Task: estimate the HSE06+SOC result for Bi3STe2 [P-3m1].
Answer: a-axis Seebeck coefficient α_a (undoped, T = 300 K) 73 μV/K, a-axis Seebeck coefficient α_a (undoped, T = 600 K) 29 μV/K, a-axis Seebeck coefficient α_a (undoped, T = 900 K) 7 μV/K, S_c (undoped, 300 K) -29 μV/K, S_c (undoped, 600 K) -140 μV/K and S_c (undoped, 900 K) -163 μV/K